Calculated properties

With r2SCAN+rVV10, we obtain for tetrakis(dimethylamido)molybdenum adsorbed on a full inhibitor layer of aniline (bound by aniline → C6H6N* + ½ H2; 2.7 per nm²), less one molecule per cell, on clean tungsten (110) surface (1.48 nm² surface unit cell) (remark: its electronic state is in doubt) a minimum H(molecule)–W(surface) distance of 3.22 angstrom, a vertical position of the precursor's Mo atom relative to the topmost non-hydrogen atom of the unperturbed layer, positive above of 3.5 angstrom and a Bader net charge of the adsorbate of 0.12 e.